formula  case  theory  remark  result
AlH(CH3)2 adsorbed on the Sc-precovered (10.3 nm⁻²), Al/Sc-terminated (111) surface of Al3Sc  A = 1.16 nm²  rev-vdW-DF2  the program warned about an electronic state; it may split as it lands  net Bader charge of the adsorbate -1.44 e; work function change upon adsorption, ΔΦ -0.42 eV; highest harmonic wavenumber of the adsorbate 2989 1/cm
SiH2I2 on IrSi(011) (axes b < a < c), Si termination, precovered with 19.1 Ir per nm²  A = 1.57 nm²  rev-vdW-DF2  it may split as it lands  net Bader charge of the adsorbate 0.42 e; work function change upon adsorption, ΔΦ -1.00 eV; highest harmonic wavenumber of the adsorbate 2184 1/cm
adsorbed SiH3N(CH3)2 on Si-terminated Mo3Si(110) carrying 5.9 pre-adsorbed I per nm²  A = 1.35 nm²  rev-vdW-DF2  -  net Bader charge of the adsorbate 0.02 e; work function change upon adsorption, ΔΦ -0.20 eV; highest harmonic wavenumber of the adsorbate 3000 1/cm
Si2H6 on Br-precovered Mo(110) (3.6 Br/nm²)  A = 1.12 nm²  rev-vdW-DF2  an adsorbate has partly split; it may split as it lands  net Bader charge of the adsorbate -0.97 e; work function change upon adsorption, ΔΦ 0.03 eV
NH2 adsorbed on Ru(10-15) precovered with 2.2 tmm per nm²  1.35 nm² cell, tmm: trimethylenemethane  rev-vdW-DF2  the layer has a lower arrangement that the search missed; the search may have missed a lower arrangement of the layer  net Bader charge of the adsorbate -0.37 e; work function change upon adsorption, ΔΦ -0.17 eV; highest harmonic wavenumber of the adsorbate 3447 1/cm
CH2CHC adsorbed on Rh(100)  -  rev-vdW-DF2  -  net Bader charge of the adsorbate -0.38 e; work-function difference between the surface with and without the adsorbate, one adsorbate per 1.16 nm² -0.40 eV; highest harmonic wavenumber of the adsorbate 3107 1/cm
AlEt3 adsorbed on bare monoclinic HfO2(001)  coverage 0.95 × 10¹⁴ cm⁻², molecular state  r²SCAN+rVV10  the surface is metastable, as it has a lower form; at best metastable, as a reacted form is lower in r2SCAN+rVV10  net Bader charge of the adsorbate 0.17 e; shift in the local vacuum level above the surface upon adsorption -0.44 eV
TiF4 adsorbed on Al-terminated γ-TiAl(110) precovered with 8.8 CH3 per nm²  A = 1.37 nm²  rev-vdW-DF2  the surface itself rearranges; the layer rearranges into a higher form than its reference, and a lower one may exist; the layer has a lower arrangement that the search missed; the search may have missed a lower arrangement of the layer; may include a further rebuilding of the surface; the layer is metastable  net Bader charge of the adsorbate -2.04 e; work function change upon adsorption, ΔΦ -0.29 eV; highest harmonic wavenumber of the adsorbate 510 1/cm